First-principles data

Crystal  Case  Functional  Remark  O 1s BE (vs. E$_{vac}$ of the adsorbate-free surface, one-point calibration to experiment) [eV]  O 1s BE shift from the substrate signal [eV]  O 1s CLS in the initial-state approximation, relative to the substrate peak [eV]  O 1s core-level shift from the substrate line (final-state part only) [eV]
α-cristobalite SiO2(101) with 4.9 single silanols per nm²  surface O atom (bonded to Si, and to Al of the adsorbate; level with the adsorbate-free surface's top heavy atom) beside reacted Al(NMe2)3 (turned into C6H19AlN3 (with H from the slab, on O)), coverage 0.61 per nm²  r2SCAN ΔSCF on r2SCAN+rVV10 geometries  its lab check passed, but had no case like this; other products may be lower  536.75  -1.22  -1.07  -0.15